We ran r2SCAN+rVV10 on Mg6IrBi2 [Immm, #71] and found that its absorption of a small sphere in water (400 to 700 nm) is 11 μm²/μm³ and its absorption of a small sphere in water (700 to 1350 nm) is 10 μm²/μm³.
When YZr3Ru4 [R-3m] is calculated with DFT-r2SCAN, the absorption of a small sphere in water (400 to 700 nm) is 11 μm²/μm³ and the absorption of a small sphere in water (700 to 1350 nm) is 4.6 μm²/μm³.
When La4ZrP5 [I4, #79] is calculated with r2SCAN+rVV10, the absorption of a small sphere in water (400 to 700 nm) is 12 μm²/μm³ and the absorption of a small sphere in water (700 to 1350 nm) is 3.8 μm²/μm³.
We ran r2SCAN+rVV10 on Y5Se7 [C2/m, #12] and found that its absorption of a small sphere in water (400 to 700 nm) is 1.9 μm²/μm³ and its absorption of a small sphere in water (700 to 1350 nm) is 7.1 μm²/μm³.